Calculated properties

When the reaction MoCl5 → MoCl4* + Cl* at a full inhibitor layer of aniline (bound by aniline → C6H6N* + ½ H2; 1.9 per nm²), less one molecule per cell, on pristine Ru(0001) (1.57 nm² supercell, gas pressure 10 Pa) is calculated with transition-state theory on optB88-vdW//r2SCAN+rVV10 (remark: not checked against measurements; an unconfirmed saddle; other bonds change too; with estimated vibrations), the Arrhenius activation energy of the reaction from the adsorbed state (400 °C) is 0.20 eV, the log10 of the rate constant of the reaction from the adsorbed state in s⁻¹ (400 °C) is 11.7 and the log10 of the forward rate per site in s⁻¹, ignoring the reverse reaction (400 °C) is 4.1.
We ran LAK on r2SCAN geometries on an In atom (bonded to 5 O; 3.72 Å from the defect) at an O vacancy holding one H (charge -1; as H on metal; the missing O was bonded to 3 In; nearest metals In at 1.4 Å, In at 2.1 Å, In at 2.3 Å, Zn at 2.9 Å and Zn at 3.3 Å) in amorphous InGaZnO_x (In/Ga/Zn molar ratio 4/2/3) (remark: such values missed their lab check, which had only other elements; a learned potential made the glass; it may ionize in a larger cell; metals trap two of the electrons, and in HSE06 such forms are almost never as stable as charge +1) and found that its quadrupole coupling C_Q of ¹¹⁵In is 150 MHz.
We ran optB88-vdW//r2SCAN+rVV10 on the reaction PCl3 → PCl2* + Cl* (opening one of the surface's Si-Ge bonds) on H/Si<sub>0.5</sub>Ge<sub>0.5</sub>(100)-(2×1) (two H per dimer, one on each atom) (simulation cell cross-section 1.22 nm²) (remark: r2SCAN+rVV10 missed its lab check on barriers; a lower path may exist; one random arrangement of the alloy) and found that its activation barrier (from the adsorbed state) is 1.33 eV and its transition-state energy (relative to the separated reactants) is 0.89 eV.
We ran r2SCAN on Mg<sub>i</sub> diffusion in cubic C in Fd-3m (path: the lowest for long-range travel, charge +2) (remark: this method missed its lab check) and found that its lowest principal value of the saddle's elastic dipole less the ground state's orientation average (positive if it expands the crystal) is -24.2 eV, its middle principal value of the saddle's elastic dipole less the ground state's orientation average (positive if it expands the crystal) is 17.8 eV and its highest principal value of the saddle's elastic dipole less the ground state's orientation average (positive if it expands the crystal) is 17.8 eV.
When Ti-doped zinc-blende GaN (12.5% of cation sites) with 4.17% compensating cation vacancies (σ = 0, single SQS configuration, Ga<sub>40</sub>Ti<sub>6</sub>N<sub>48</sub>) is calculated with PBEsol (remark: not checked against measurements), the lattice constant a is 4.511 Å.
We ran r2SCAN+rVV10 on the band of the wag of NH2 bonded to Ga (mixed with the rock of NH2 bonded to Ga; 6 modes per cell) on GaN(10-10), with one NH2 on each top Ga and one H on each top N (1.0 nm² cell) (remark: not checked against measurements) and found that its infrared intensity (per cell, field normal to the surface) is 15 km/mol.
We ran PBEsol on Pt_6 on TiN(111) with the next N plane completely substituted by NH groups (lowest-energy isomer identified, without surface reaction) (remark: the same calculation in r2SCAN+rVV10 missed its lab check; a larger cell may hold a lower, longer shape; an idealized termination) and found that its energy per atom relative to the bulk metal is 2.08 eV.
We ran B3LYP-D4/C-PCM on the first transition state in the aqueous cleavage of the Si-O bond of Si(OSiH3)2Cl-OSiH3 (a cluster model of SiO2) by acid hydrolysis with H3O⁺ (3 further explicit waters, etchant at 1 mol/L, associative path; at this point: Si-O forms) and found that its Si-O distance (bond to the leaving group) is 1.633 Å, its magnitude of the imaginary frequency is 125 cm-1, its Si-O distance (forming bond) is 2.286 Å and its angle between the forming bond and the bond to the leaving group is 81 degrees.
When gaseous PtBr2 (name: platinum dibromide) is calculated with r2SCAN-D4//ωB97X-D3(BJ) (remark: not checked against measurements; a ground state's spin is unsure), the adiabatic ionization energy is 10.03 eV.
We ran r2SCAN on a Zn atom (bonded to 4 O at 1.92 to 2.10 Å) in amorphous In-Ga-Zn oxide (In:Ga:Zn = 3:1:1) (defect-free, quenched sample 1) (remark: such values missed their lab check; a learned potential made the glass) and found that its quadrupole coupling C_Q of ⁶⁷Zn is 29.3 MHz and its field-gradient asymmetry η is 0.53.
We ran RPBE//rev-vdW-DF2 on RuI<sub>2</sub>(ads) on RuAl(100) with Al termination (remark: the same calculation in rev-vdW-DF2 missed its lab check) and found that its formation energy (against Ru(s), HI(g) and H2(g)) is -2.18 eV.
We ran ωB97M-V//ωB97X-D3(BJ) on the gas-phase dissociative electron attachment e⁻ + GeCl2(NEt2) → GeCl(NEt2)⁻ + Cl (remark: not checked against measurements) and found that its thermochemical threshold energy at 0 K is 1.41 eV.
We ran optB88-vdW//rev-vdW-DF2 on the reaction SiBr3CH3* → SiBr3* + CH3* on Si-terminated tetragonal WSi2(112) (remark: the same calculation in rev-vdW-DF2 missed its lab check) and found that its activation barrier from the adsorbed reactant is 1.50 eV and its energy of the transition state relative to the gas-phase reactant is 0.86 eV.
We ran ωB97M-V/SMD//B3LYP-D4 on the aqueous cleavage of the Hf-O bond of Hf(OH)3-OTi(OH)3 (a cluster model of doped or mixed HfO2) by F⁻ (3 further explicit waters, etchant at 1 mol/L, a path on which the metal first binds the new group) (remark: this method missed its lab check; includes the metal's uptake of water; the metal may hold too few waters; forms with a further bridge, which can be much lower, were left out) and found that its electronic energy of the product complex relative to the separated reactants is -135.3 kJ/mol.
We ran HISS on a substitutional chlorine impurity (Cl_O) in an amorphous oxide of In and Zn in the atomic ratio 2:1 (at an O position whose bonds to In were 2.10, 2.18, 2.26 and 2.26 Å long before the defect was created) (remark: a learned potential made the glass; not checked against measurements; one site in one model) and found that its reaction energy of filling the O vacancy (negative if favourable) (from ½Cl2, charge 0 when empty and +1 when filled, Fermi level at the conduction band minimum) is -2.39 eV and its reaction energy of filling the O vacancy (negative if favourable) (from ½Cl2, charge +2 when empty and +1 when filled, Fermi level at the conduction band minimum) is -2.33 eV.
When orthorhombic Ni<sub>3</sub>Si<sub>5</sub>Y<sub>2</sub> in Ibam (r²SCAN meta-GGA geometry, axes labelled b, a, c from longest to shortest) is calculated with r2SCAN + Boltzmann transport with a constant relaxation time (remark: this method missed its lab check on Hall coefficients for a constant mean free path), the ordinary weak-field Hall coefficient at 295 K (negative if electron-like) (field along a) is 7.81 ×10⁻¹⁰ m³/C, the ordinary weak-field Hall coefficient at 295 K (negative if electron-like) (field along b) is 9.76 ×10⁻¹⁰ m³/C, the ordinary weak-field Hall coefficient at 295 K (negative if electron-like) (field along c) is 14.5 ×10⁻¹⁰ m³/C and the ordinary weak-field Hall coefficient at 295 K (negative if electron-like) (averaged over directions) is 10.7 ×10⁻¹⁰ m³/C.